DFT results

1. Na2NiP (space group Cmcm): r²SCAN (remark: the magnetic order is undecided) maximum on-site magnetic moment 0.53 μB, magnetic polarization J 0.12 T, magnitude of the spin polarization at the Fermi level 65 %, FM stabilisation energy against the most favourable competing order 0.9 meV per magnetic atom
2. Y3Ge5 (space group Fdd2): r²SCAN root-mean-square Fermi speed ⟨v_F²⟩^(1/2) 3.89 10⁵ m/s
3. ZrTi3As2 (space group I4/mmm): phonons alone in r2SCAN, at 300 K r2SCAN electron mean free path at 300 K 7.2 nm
4. Y2GeSbS2 (space group P-4m2), wavelength: 633, thickness: 10: PBEsol, from the optical spectrum plasma frequency ω_p of the free electrons 5.10 eV